Simulation summary

Crystal  Space group  System  Theory  Remark  Result
Zr3CBi  Cmcm  (010) surface  DFT-r2SCAN  -  surface energy 1.15 J m-2
CuTi5Sb2  I4/mcm, No. 140  -  DFT-r2SCAN  -  modulus of rigidity 62 GPa; tensile modulus 158 GPa
AlPtMn  P6_3/mmc, No. 194  -  DFT-r2SCAN  -  volume per atom 14.9 Å³/atom
sulvanite-type TaCu3S4  -  -  r2SCAN+rVV10  -  crystallographic density Dx 5.13 g cm⁻³; energy above the convex hull of competing phases -39 meV per atom; crystal binding energy relative to isolated atoms 4.83 eV/atom
Cu2SiSe3  Cc, No. 9  neutral V_Se center, Se-rich regime  DFT-r2SCAN  -  defect formation enthalpy ΔHf 2.14 eV
Pd7AgAs2  I4/mmm  -  DFT-r2SCAN  -  magnetization M 0.00 Bohr magnetons per atom
CaCN2  R-3m, No. 166  -  DFT-r2SCAN  -  elongation of the equilibrium crystal shape 1.64; flatness of the equilibrium crystal shape 1; Wulff area fraction of the main facet family 100 %; weighted surface energy of the Wulff shape 0.49 J m-2; nanoparticle formation energy (size 5 nm) -0.956 eV/atom; Wadell sphericity of the Wulff polyhedron 0.77
BaLaCuTe3  Pnma  (012) surface  DFT-r2SCAN  perhaps lowered by a distortion  surface energy 0.43 J m-2